First-principles data

2H-aluminum nitride, (C(N) + Ti(Al)) complex, most favourable atomic arrangement for each defect charge
functional: DD-r2SCAN
remark: not checked against measurements
lowest principal value of the elastic dipole (positive if it expands the crystal) (charge +1, Fermi level at the valence band top): 7.9 eV
middle principal value of the elastic dipole (positive if it expands the crystal) (charge +1, Fermi level at the valence band top): 8.2 eV
highest principal value of the elastic dipole (positive if it expands the crystal) (charge +1, Fermi level at the valence band top): 8.2 eV